gas-phase dissociative ionization e⁻ + InMe2(dmp) → InMe(dmp) + CH3⁺ + 2 e⁻, dmp: 3-dimethylaminopropyl by B2GP-PLYP-D3(BJ)//ωB97X-D3(BJ) (remark: not checked against measurements) → thermochemical threshold E<sub>th</sub>(0 K) 12.54 eV
RuO<sub>4</sub> adsorbate on non-crystalline InGaZnO<sub>4</sub> with an areal density of 6.9 OH groups per nm², associative (non-dissociative) adsorption at 0.86 nm⁻² by RPBE-D3//r2SCAN+rVV10 (remark: not checked against measurements; one small patch, and a learned potential made the glass; the surface is metastable, as it has a lower form) → adsorption energy (negative if bound) -0.67 eV
Zn_1 on clean AlN(10-10), non-reacted adsorption configuration by rev-vdW-DF2 (remark: the same calculation in r2SCAN+rVV10 missed its lab check) → −E<sub>ads</sub>, relative to the free atom (positive for stable adsorption) 0.75 eV
AlTa<sub>2</sub>C in P6<sub>3</sub>/mmc, No. 194, Cu-for-Ta substitution by r²SCAN → Cu site moment, m(Cu) 0.0 Bohr magnetons, trace of the relaxation volume tensor -1.7 Å^3, minimum Cu-C distance 2.35 Å, minimum Cu-Al distance 2.60 Å, minimum Cu-Ta distance 3.04 Å
PbTi<sub>2</sub>C MAX phase, at the r2SCAN equilibrium geometry by r2SCAN + Boltzmann transport with a constant relaxation time (remark: this method missed its lab check on Hall coefficients for a constant mean free path; so anisotropic that a polycrystal's value can lie far from the mean) → ordinary Hall coefficient R<sub>0</sub> at 295 K in a weak field parallel to a (negative for electron-like carriers) -5.32 ×10⁻¹⁰ m³/C, initial slope dρ_H/dB of the ordinary Hall resistivity at 295 K for B ∥ c (negative if electron-like) -2.10 ×10⁻¹⁰ m³/C, direction-averaged initial slope dρ_H/dB of the ordinary Hall resistivity at 295 K (negative if electron-like) -4.24 ×10⁻¹⁰ m³/C
CH<sub>3</sub>CHC* dissociation to CH<sub>2</sub>CHC* + H* at the (111) surface of rhodium by harmonic transition-state theory on optB88-vdW//rev-vdW-DF2 (remark: the same calculation in rev-vdW-DF2 missed its lab check on barriers) → log10 k<sub>fwd</sub> (s⁻¹) at 200 °C 5.3, log10 k<sub>fwd</sub> (s⁻¹) at 300 °C 6.6, log10 k<sub>fwd</sub> (s⁻¹) at 400 °C 7.5, log₁₀(k_−1/s⁻¹), reverse step, per site with θ = 1 for each reacting adsorbate, T = 300 °C 7.4
Cu<sub>2</sub>O(100) surface bearing 5.6 bridging OH groups per nm², representing the native oxide of copper, methoxo(methyl)bis(methylcyclopentadienyl)hafnium adsorbed, slab cell with a surface area of 1.43 nm² by optB88-vdW//r2SCAN+rVV10 (remark: not checked against measurements) → energy of molecular adsorption, with negative values meaning bound -1.24 eV
α-alumina, complex of the Al vacancy and a Ge-for-Al substitution, charge +1, spin 3/2, about C3 symmetry, nucleus: O with 4 Al at 1.86 to 2.04 Å, 2.28 Å from the atom with the most spin, mean of 3 alike by HSE (remark: a state with opposed spins is lower; the ground state is unsure) → ¹⁷O principal hyperfine coupling constant (smallest in magnitude) -2.87 MHz, ¹⁷O A-tensor eigenvalue of intermediate magnitude -2.92 MHz, ¹⁷O principal hyperfine coupling constant (largest in magnitude) -28.9 MHz, core correction A<sub>1c</sub> to the ¹⁷O Fermi-contact hyperfine coupling 7.08 MHz
NH<sub>2</sub>N* dissociation to NHN* + H* at the (321) surface of molybdenum by r2SCAN+rVV10//rev-vdW-DF2 (remark: the same calculation in rev-vdW-DF2 missed its lab check) → forward activation barrier from the adsorbed reactant 1.15 eV
fluorite-type NbH2 in Fm-3m by RPBE//rev-vdW-DF2 (remark: not checked against measurements) → formation energy per atom -0.15 eV/atom
amorphous InGaZnO_x (In/Ga/Zn molar ratio 1/4/1), O atom (bonded to 2 Ga and 1 Zn at 1.81 to 1.99 Å), pristine, quenched model 1 by LAK on r2SCAN geometries (remark: such values missed their lab check; a learned potential made the glass) → ¹⁷O quadrupolar coupling constant C_Q 4.67 MHz
cobalt–ligand bond scission Co(CH<sub>3</sub>NC(CH<sub>3</sub>)NCH<sub>2</sub>)* → Co* + CH<sub>3</sub>NC(CH<sub>3</sub>)NCH<sub>2</sub>* on Al/Co-terminated CoAl(110) by optB88-vdW//rev-vdW-DF2 (remark: the same calculation in rev-vdW-DF2 missed its lab check; the program warned about an electronic state) → forward activation barrier from the adsorbed reactant 0.62 eV
O DB (two Hf backbonds) + H near the a-HfO<sub>2</sub>/ML-WSe<sub>2</sub> interface, 1.2 Å into the a-HfO<sub>2</sub> from interface 2 by r2SCAN+rVV10 (remark: one site in one model; a lower structure may be missing; not checked against measurements) → passivation reaction energy (negative if exothermic) exchanging atoms with H2 molecules (Fermi level at mid-gap of monolayer WSe2) -1.21 eV
monolayer MoS2, after adsorbing 8.6 Cl per nm², reaction HCl(g) → Cl(surface) + 1/2 H2(g), 1.40 nm² cell by rev-vdW-DF2//r2SCAN+rVV10 (remark: not checked against measurements; a rebuilt layer, which a real surface needn't reach) → ΔE<sub>r</sub> averaged over coverage from 0 to this value 0.94 eV
HfO2 in Pca21, interstitial Al by DD-RSH-CAM → shortest Al–O separation, defect charge +3 1.80 Å, shortest Al–O separation, defect charge +1 1.78 Å, shortest Al–O separation, defect charge -1 1.82 Å
α-In<sub>2</sub>Se<sub>3</sub>-type Ga<sub>2</sub>Se<sub>3</sub> monolayer, at +1% biaxial strain, in a form with sixfold metals and the middle anion moved along a lattice vector, on the polar form's lattice by DFT-LDA (remark: not checked against measurements) → energy relative to the polar form 79.14 meV per 5-atom cell
amorphous In-Ga-Zn oxide (In:Ga:Zn = 1:2:1), Zn atom (bonded to 4 O; 2.70 Å from the defect) at interstitial H (charge +1; as a hydroxyl; nearest metals Zn at 2.4 Å, Zn at 2.5 Å, Zn at 2.7 Å, Ga at 3.1 Å and Ga at 3.1 Å) by r²SCAN (remark: not checked against measurements; a learned potential made the glass; without the cell's charged background, about 0.2 eV higher per unit of positive charge; with the core hole its sign may differ) → Zn 1s BE shift (initial state only) vs. mean Zn BE of the defect-free film 0.04 eV, initial-state chemical shift of the Zn 1s XPS binding energy from the same atom's defect-free value 0.11 eV
aqueous cleavage of the Si-O bond of Si(OH)-O at a corner of the cube Si8O12, whose other corners bear H (a cluster model of SiO2) by HF, 3 added explicit waters, c(etchant) = 1 mol/L, along the associative path by r2SCAN-D4/SMD//B3LYP-D4 (remark: this method missed its lab check; the change with temperature is unreliable) → log10 of the pseudo-first-order Eyring rate constant per bond in s⁻¹ at 80 °C and 1 mol/L etchant 3.3
bromellite (beryllium oxide), Si-for-Be substitution by HSE (remark: not converged with the cell's size; the host's gap may be too narrow) → ε(-2/-4) − E<sub>v</sub> 8.42 eV, E<sub>c</sub> − ε(-2/-4) 1.15 eV
SiO2 on the polar faces of 4H-SiC (model 4), C atom (bonded to 1 N at 1.56 Å and 3 Si at 1.93 to 1.95 Å; bonded to the added N; 1.3 Å into the 4H-SiC from the interface at the Si face (0001) of 4H-SiC) at a C dangling bond (backed by three C, a C on a Si site of the top layer) with N in place of the C (charge 0; 0.9 Å into the 4H-SiC from the interface at the Si face (0001) of 4H-SiC) in a stack by r2SCAN ΔSCF on HSE06 geometries (remark: atoms' shifts narrowly missed their lab check; one small model of the interface) → C 1s XPS peak shift toward higher binding energy relative to the mean line inside defect-free 4H-SiC 1.26 eV
gaseous CHI3, name: triiodomethane by ωB97M-V//ωB97X-D3(BJ) (remark: not checked against measurements) → adiabatic ionization energy (rearranged cation) 9.08 eV, vertical electron affinity (VEA) 0.83 eV, adiabatic electron affinity EA_ad 1.49 eV, anion VDE 2.53 eV
O at the coincidence interface of Cu(111) with Ti-terminated TiN(111), one solute atom per 0.66 nm², matched at 4:3 surface cells, rotated by 30°, TiN strained by -2.4% and -2.4% by RPBE (remark: not checked against measurements; an idealized interface, with no sites tried inside the TiN) → segregation energy at the most stable site, relative to an interstitial site in bulk Cu (negative = favorable segregation) -2.86 eV
otherwise H-covered Si(001)-2×1, with one P atom just under the site, reaction Ge2H6(g) → GeH3* + GeH3* (dissociative adsorption) at the two atoms of one dimer (bare Si and bare Si), 2.36 nm² cell by HSE06-D3(BJ)//r2SCAN+rVV10 (remark: not checked against measurements; its electronic state is in doubt) → ΔE<sub>rxn</sub> from the separated reactants to the product -1.90 eV
second intermediate in the aqueous cleavage of the Sn-O bond of Sn(OH)3-OGa(OH)2(H2O) (a cluster model of an oxide of In, Ga, Zn or Sn, such as IGZO or ITO) by HF with H3O⁺, 3 further explicit waters, etchant at 1 mol/L, its parts already together, a path on which the metal first binds the new group; at this point: with the bond whole and a new group other than water on the metal by ωB97M-V/SMD//B3LYP-D4 → Wiberg bond index of the Sn–O bond to the leaving group 0.15, IAO partial charge of the central Sn 2.02 e, IAO charge q(O) of the leaving atom -0.70 e, new-bond Sn–F Wiberg index 0.50